DFT results

Within rev-vdW-DF2, the reaction W(OH)Cl4* → WCl4* + OH* on Si-terminated tetragonal WSi2(112) (remark: this method missed its lab check; the surface itself rearranges; a reactant or product has no intact minimum) is found to have a transition-state energy relative to the adsorbed reactant of 0.33 eV.
An O atom (bonded to 3 In and 1 Zn; 3.61 Å from the defect) at an O vacancy (charge 0; the missing O was bonded to 1 In and 3 Zn; nearest metals In at 1.2 Å, Zn at 2.0 Å, Zn at 2.4 Å, Zn at 2.8 Å and Zn at 3.3 Å) in amorphous In-Ga-Zn-O (In:Ga:Zn = 3:1:1) was studied in LAK on r2SCAN geometries (remark: such values missed their lab check; a learned potential made the glass), where its ¹⁷O quadrupole coupling constant (C_Q) equals 2.49 MHz.
A Bi atom occupying a Si lattice site (Bi_Si) in 4H-silicon carbide (4H polytype, hexagonal (h) Si site, charge +1, no free-carrier scattering, 1e20 defects/cm³, averaged over directions) was studied in HSE06 (partly with r2SCAN force constants) + T-matrix and Boltzmann transport (remark: the same calculation in r2SCAN missed its lab check on dopants that give free carriers; the defect's scattering is probably a little low; from a small supercell, whose images affect the defect strongly), where its κL (300 K, defect IFC perturbation only) equals 348 W/(m·K).
A Zn atom (with a share of the trapped electrons; neighbours O at 2.00, 2.11 and 2.12 Å; nearest metal Zn at 2.53 Å; 1.54 Å from the defect) at an O vacancy holding one H (charge -1; as H on metal; the missing O was bonded to 3 In and 1 Zn; nearest metals Zn at 1.5 Å, Zn at 1.7 Å, Zn at 1.8 Å, Zn at 2.4 Å and Zn at 3.2 Å) in InGaZnO4 in the amorphous state was studied in r2SCAN ΔSCF (remark: not checked against measurements; a learned potential made the glass; metals trap two of the electrons, and in HSE06 such forms are almost never as stable as charge +1; includes a lasting rearrangement of the glass; without the cell's charged background, about 0.2 eV higher per unit of positive charge), where its Zn 2p core-level binding energy shift relative to the Zn average in the defect-free film equals 0.27 eV.
Within rev-vdW-DF2//r2SCAN+rVV10, the reaction MoO2Br2 → MoO2Br* + Br* on clean platinum (111) surface (1.07 nm² cell) (remark: not checked against measurements; its electronic state is in doubt) is found to have a reaction energy from the separated reactants to the adsorbed products of -1.87 eV.
The type-B close-packed step edge with a triangular microfacet on the N-terminated (111) face of titanium nitride (space group Fm-3m) (unreconstructed, one layer high, from the vicinal (332) surface with terraces 13.8 Å wide, second lowest-energy edge termination in PBEsol at midway chemical potentials, whose least coordinated atom is N with 2 neighbours, with 0.33 more N atoms per period than the crystal and its terraces would have) was studied in DFT (PBEsol) (remark: the same calculation in r2SCAN+rVV10 missed its lab check; may include a rearrangement that the flat terrace's cell can't make; the unreconstructed terrace may be unstable against steps), where its E_step per period (μ halfway between the pure-element limits) equals 2237 meV, its step energy per unit length at chemical potentials midway between the pure-element limits equals 751.1 meV/Å, its ledge energy per edge period in equilibrium with a pure titanium reservoir equals 2884 meV and its ledge energy per edge period in equilibrium with a pure nitrogen reservoir equals 1589 meV.
V_O in a TaN(001)/m-HfO2(001)/TaN(001) stack (4.4 Å from the electrode's outer plane at interface 1, in the monoclinic HfO2, at a site bonded to 3 Hf, 7.5×10¹³ per cm²) was studied in HSE06 hybrid DFT (remark: one site in one model; not checked against measurements), where its defect formation energy, EF set by the metal electrode, μ from the total energy of the O2 molecule equals 6.49 eV, its scavenging energy for moving this site's O to an interstitial site inside the electrode (negative = favourable) equals 4.43 eV, its energy change on transferring O from this site to a pre-existing N vacancy in the gate metal (negative if favorable) equals 4.02 eV and its O transfer energy from this site to the nearer interface (negative = favourable) equals 0.37 eV.
Within B2GP-PLYP-D3(BJ)//ωB97X-D3(BJ), the Mo(C2H4)(CO)⁺ + CO + 2e⁻ channel in electron ionization of gas-phase Mo(C2H4)(CO)2 (remark: not checked against measurements; a ground state's spin is unsure) is found to have a thermochemical threshold Eth(0 K) of 8.98 eV.
Within ωB97M-V//ωB97X-D3(BJ), the gas-phase reaction Zr(N(CH3)2)4 + cyclo[OSiH2OSiH2] → Zr(OSiH2OSiH2N(CH3)2)(N(CH3)2)3 (second reactant: a molecular model of a siloxane ring of two Si; surface modeled: silica) (remark: not checked against measurements; the new group bends back onto the metal, which a surface may not allow) is found to have a heat of reaction ΔH at 298 K of -203.7 kJ/mol, a free enthalpy of reaction ΔrG at 100 °C and 1 bar of -133.2 kJ/mol, a free enthalpy of reaction ΔrG at 200 °C and 1 bar of -114.7 kJ/mol, a free enthalpy of reaction ΔrG at 300 °C and 1 bar of -96.5 kJ/mol and a free enthalpy of reaction ΔrG at 400 °C and 1 bar of -78.6 kJ/mol.
gaseous Ti(MeCp)F3⁻ (doublet, anion of: trifluoro(methylcyclopentadienyl)titanium) was studied in ωB97X-D3(BJ), where its smallest F-Ti-MeCp angle equals 109 degrees and its largest F-Ti-MeCp angle equals 126 degrees.
Within r2SCAN+rVV10, Ru(0001) with Ti in a quarter of its top layer (remark: the added element's arrangement is assumed) is found to have a work function of 4.91 eV.
Within B3LYP-D4/C-PCM, the first transition state in the aqueous cleavage of the Si-Si bond of Si(OH)F2-SiH3 (a cluster model of silicon) by water (3 further explicit waters, in pure water, associative path; at this point: Si-O forms and 2 H transfers) is found to have a distance between the central Si and the leaving Si of 2.355 Å, an abs(ν_imag) of 521 cm⁻¹, an incipient Si–O bond length of 1.810 Å and an angle between the incoming and leaving groups at the reaction center of 92 °.
solid C10H30O3Si7 (SMILES C[Si]12O[Si]3(C)[Si](C)(C)[Si](C)(O1)[Si](C)(C)[Si](C)(O2)[Si]3(C)C) (molecular crystal, space group C2/m, 2 formula units per primitive cell) was studied in r2SCAN-D4//rev-vdW-DF2 (remark: the same calculation in rev-vdW-DF2 missed its lab check on differences between like compounds), where its magnitude of the static lattice energy (vibrations neglected) equals 103.4 kJ/mol, its enthalpy of sublimation at 298 K, estimated as the static sublimation energy minus 2RT equals 98.5 kJ/mol and its ΔE_disp (D4 part of the static sublimation energy) equals 78.7 kJ/mol.
wurtzite AlN co-doped with Mg (16.7% of cation sites) and Ta (8.33% of cation sites) ((0001) film at +1% biaxial strain, one quasi-random Al36Mg8Ta4N48 cell, single domain) was studied in DFT (PBEsol) (remark: not checked against measurements), where its piezoelectric tensor component e33 equals 2.18 C m⁻², its piezoelectric tensor component e31 equals -0.56 C m⁻², its piezoelectric tensor component e15 equals -0.23 C m⁻² and its effective piezoelectric stress coefficient e31,f of a clamped film equals -1.60 C m⁻².
Within r2SCAN meta-GGA, interstitial molecular O2 in amorphous In-Ga-Zn-O with In:Ga:Zn of 5:1:6 (charge -1, as a superoxide ion, with O bonded to Ga at 2.10 Å, In at 2.46 Å, and O bonded to Zn at 2.10 Å, Zn at 2.30 Å) (remark: a learned potential made the glass) is found to have a r(O–O) of 1.325 Å, a highest harmonic vibrational frequency of the defect atoms (host fixed) of 1153 cm⁻¹ and a mean QTAIM charge of those O atoms of -0.41 e.
Within HSE06 ΔSCF, an O atom (bonded to 2 Si at 1.61 to 1.62 Å with an angle of 136°; 5.3 Å into the amorphous SiO2 from the interface) in a stack of SiO2 on (001) silicon (model 3) (remark: atoms' shifts narrowly missed their lab check; one small model of the interface) is found to have a ΔBE(O 1s) vs. the amorphous SiO2 interior mean of -0.04 eV.
Within ωB97X-D3(BJ), the transition state of the gas-phase oxidative addition Ir(hfac)(CO)2 + H2 → IrH2(hfac)(CO)2 (singlet path; hfac: hexafluoroacetylacetonate) is found to have an imaginary-mode wavenumber (magnitude) of 200 cm⁻¹ and a Hirshfeld charge of the first reactant fragment of -0.08 e.
the gas-phase dissociative ionization e⁻ + B(SiH3)3 → B(SiH3)2⁺ + SiH3 + 2 e⁻ was studied in ωB97M-V//ωB97X-D3(BJ) (remark: not checked against measurements), where its thermochemical threshold Eth(0 K) equals 10.70 eV.
a Pca2_1 Hf0.5Zr0.5O2 (010) slab in vacuum (6 cation layers) (polar axis c, Hf and Zr in alternate planes, with 1 NH3 taken up on each face per 27 Å² cell) was studied in r2SCAN+rVV10 (remark: not checked against measurements; sensitive to the arrangement of H; the k-mesh can miss a band edge), where its E_vac − E_VBM averaged over both surfaces equals 5.47 eV, its mean electron affinity of the two faces equals 1.11 eV and its computed E_gap (counting any surface states) equals 4.36 eV.
Within scalar-relativistic r2SCAN, a single gas-phase pair of neutral S and Ta atoms (lowest electronic state found, classical scattering by the repulsive part of the potential, by centre-of-mass energy) (remark: not checked against measurements) is found to have a momentum-transfer cross section at 100 eV of 4.03 Å², a momentum-transfer cross section at 300 eV of 2.50 Å², a momentum-transfer cross section at 1000 eV of 1.32 Å² and a momentum-transfer cross section at 3000 eV of 0.677 Å².
the aqueous cleavage of the Si-O bond of SiH(SiH3)2-OH (a cluster model of silicon) by F⁻ (3 further explicit waters, etchant at 1 mol/L, associative path) was studied in ωB97M-V/SMD//B3LYP-D4 (remark: this method missed its lab check), where its electronic energy of the reactant complex relative to the isolated reactants equals -45.5 kJ/mol, its electronic energy ΔE of the first TS (formation of the silicon-fluorine bond) with the isolated reactants as zero equals -27.7 kJ/mol, its electronic energy of INT (adduct) relative to infinitely separated reactants equals -37.9 kJ/mol, its ΔEel(TS2, Si–O cleavage + 2 H transfers) vs. separated reactants equals 25.0 kJ/mol and its electronic energy of the exit-channel complex relative to the separated-reactant asymptote equals -39.8 kJ/mol.
Within r2SCAN meta-GGA, thallium (space group Im-3m) (remark: the lattice has imaginary phonons at 295 K in one or more functionals) is found to have an a of 3.917 Å. In experiments on it, a = 3.874 Å (bcc, above 230 °C).
Within r2SCAN+rVV10, trisilylamine adsorbed on bare rutile SnO2(110) (coverage 0.78 per nm², intact) (remark: not checked against measurements; depends on the slab's thickness; at best metastable, as a reacted form is lower in r2SCAN+rVV10) is found to have a ΔE_ads (negative means binding) of -1.77 eV.
HF-treated bixbyite Y2O3(111) (bare before treatment, 4.6 HF/nm² adsorbed) (1.94 nm² cell) was studied in r2SCAN+rVV10 (remark: a rebuilt layer, which a real surface needn't reach; from a provisional projection), where its mean ICOHP for F-Y pairs where the added F binds to 3 Y equals -2.36 eV and its mean fluorine–yttrium bond order (ICOBI) for added fluorine bound to 3 Y equals 0.24.
Si-Si scission by OH⁻(aq) (Si model cluster: Si(OH)3-SiH3) (1 further explicit water, etchant at 1 mol/L, associative path) was studied in ωB97M-V/SMD//B3LYP-D4 (remark: this method missed its lab check; with so few waters the separated reactants lie too high, so the etchant seems too reactive), where its ΔG‡(25 °C, largest rise from reactants or any earlier minimum) equals 45.9 kJ/mol and its log10 of the Eyring rate constant per bond (s⁻¹) at 25 °C and 1 M etchant equals 4.8.
Within r2SCAN+rVV10, a surface Al atom (bonded to 6 O; 0.7 Å below the adsorbate-free surface's top heavy atom) beside the adsorbed product of the step SiMe2(NMe2)2 → SiMe2(NMe2)* + NMe2* on clean (0001) face of Al2O3 in the alpha phase (coverage 0.73 per nm²) (remark: the product may have lower forms) is found to have a shortest Al–O bond of 1.73 Å and a d_max(Al–O) of 2.18 Å.
Within HSE06-D3(BJ)//r2SCAN+rVV10, the etch step (*Si)3SiF + FNO(g) → (*Si)2SiF2 + *Si(NO) (FNO breaking the Si-Si back bond) on Si(111), with one F on each top Si atom (1.15 nm² cell) (remark: not checked against measurements; other bonds change too) is found to have a product energy with respect to the separated reactants of -2.60 eV.
The reaction HfCpCl3 → C5H4Cl3Hf* + H* (by C-H scission; HfCpCl3 = trichloro(cyclopentadienyl)hafnium) at a full inhibitor layer of acetic acid (bound by AcOH → C2H3O2* + ½ H2; 7.4 per nm²) on clean tungsten (110) surface (1.48 nm² cell) was studied in r2SCAN+rVV10 (remark: not checked against measurements; from a constrained structure, not a true saddle; the inhibitors move aside, over an unknown barrier), where its transition-state energy relative to the separated reactants equals 4.71 eV, its barrier height measured from the adsorbed state equals 5.30 eV and its ΔETS = ETS(with inhibitor) − ETS(without inhibitor), best site on each surface equals 7.62 eV.
AlCpI2 adsorbed on Al/Sc-terminated Al3Sc(111) was studied in r2SCAN+rVV10//rev-vdW-DF2 (remark: the same calculation in rev-vdW-DF2 missed its lab check), where its binding energy to the surface (negative if bound) equals -2.38 eV and its formation energy relative to Al(s), CH4(g), HI(g) and H2(g) equals 2.07 eV.
the gas-phase reaction AlHMe2 → AlMe + CH4 was studied in transition-state theory on PBE0-D3(BJ) (remark: not checked against measurements), where its log10 of the first-order rate coefficient at the high-pressure limit, in s⁻¹, at 200 °C equals -19.4, its log10 of the first-order rate coefficient at the high-pressure limit, in s⁻¹, at 300 °C equals -13.7 and its log10 of the first-order rate coefficient at the high-pressure limit, in s⁻¹, at 400 °C equals -9.6.
the protolysis reaction Rh(CH2CHCH2)3(g) + CH3CH(CH3)OH(g) → Rh(CH3CH(CH3)O)(CH2CHCH2)2(g) + CH3CHCH2(g) was studied in transition-state theory with Eckart tunneling on PW6B95-D3(BJ)//ωB97X-D3(BJ) (remark: the same calculation in ωB97M-V missed its lab check on rates), where its base-10 logarithm of the limiting high-pressure rate constant k∞ in cm³ molecule⁻¹ s⁻¹ at 100 °C equals -24.3, its base-10 logarithm of the limiting high-pressure rate constant k∞ in cm³ molecule⁻¹ s⁻¹ at 200 °C equals -22.6, its base-10 logarithm of the limiting high-pressure rate constant k∞ in cm³ molecule⁻¹ s⁻¹ at 300 °C equals -21.5 and its base-10 logarithm of the limiting high-pressure rate constant k∞ in cm³ molecule⁻¹ s⁻¹ at 400 °C equals -20.7.
gaseous SiCl2(OiPr) (name: dichloro(isopropoxo)silicon) was studied in binary-encounter-Bethe (BEB) theory on Hartree-Fock orbitals with an ωB97M-V threshold (remark: not checked against measurements), where its total EI cross section (70 eV) equals 17.5 Å², its total EI cross section (100 eV) equals 17.1 Å², its total EI cross section (200 eV) equals 13.6 Å², its total EI cross section (500 eV) equals 7.96 Å² and its total EI cross section (1000 eV) equals 4.82 Å².